- YCuBC [P4/nmm]: DFT (LDA) (remark: doubtful: it includes the strain energy of another functional's geometry) E_form -0.4 eV/atom
- SnGe2 [I41/amd]: DFT (r2SCAN) V/N 27 Å3/atom
- L12 VRh3, Si substitutional on vanadium (Si_{V}), 1-in-8 replacement: DFT (PBEsol) DOS within ~0.4 eV of E_F 0.714 states/eV per atom
- YRhPt2 [#123], neutral antisite Y on the Pt sublattice (Y_{Pt}), 32-atom simulation cell, with respect to the elemental phases: PET-OMAD-S (machine-learned potential) formation energy 0.2 eV
- CaMgTaN3 (001) [#11], 7.7 Å slab: hybrid DFT (HSE06) IP 5.5 eV
- Cs2NiCl5 [I4mm]: DFT (PBEsol) m_h* (harmonic average over directions) 1.882 m_0, Hill shear modulus 5.92 GPa, polycrystalline Young's modulus (Hill) 15.17 GPa, single-crystal elastic constant C11 17.50 GPa, single-crystal elastic constant C12 6.85 GPa, single-crystal elastic constant C13 9.22 GPa
- Ca3Zn2Si4 (010) [#12], 6.1 Å slab: DFT (PBEsol) (remark: doubtful: the cell's symmetry or starting geometry may have kept it from a lower structure) surface energy per unit area 1.1 J m⁻²
- Zr3TiWSi3 [#188], neutral interstitial Zr (Zr_{i}), 32-site supercell: hybrid DFT (HSE06) DOS within ~0.4 eV of E_F 0.394 states/eV per atom